According to DFT (r2SCAN), La5TiAl2C2 [I4/mmm] (remark: doubtful: the cell and its end members may not have kept one structure) has a mixing enthalpy with respect to Pm3̄m Ti₃AlC and Pm3̄m La₃AlC of 96.10 meV/atom. According to PET-MAD-S 1.6 (machine-learned potential), tetragonal LaTi₂AlC [P4/mmm] (remark: doubtful: the cell and its end members may not have kept one structure) has a mixing enthalpy with respect to Pm3̄m Ti₃AlC and Pm3̄m La₃AlC of 355.8 meV/atom.